Calculated properties

GGA-PBE gives monoclinic BaSb2 (space group C2/m) a shortest distance from Ba to another atom of 3.699 Å.